First-principles data

Task: estimate the r2SCAN+rVV10 result for HfCl4 adsorbed on a full inhibitor layer of octylphosphonic acid (bound by OctPO3H2 → PC8H18O3* + ½ H2; 5.4 per nm²), less one molecule per cell, on clean Cu(111) (1.48 nm² cell) (remark: not checked against measurements; the reference layer relaxed to a lower form).
Answer: energy change on adsorption of the intact molecule (negative if bound) -0.35 eV